Calculated properties

Q: What does RPBE//r2SCAN+rVV10 give for H-terminated Ge(111) (one H per top Ge) with 2.4 O per nm² adsorbed (surface unit cell of 1.25 nm²) (remark: r2SCAN+rVV10 missed its lab check on level shifts)?
A: The modification-induced vacuum level shift, measured against the potential deep inside the slab is 0.17 eV.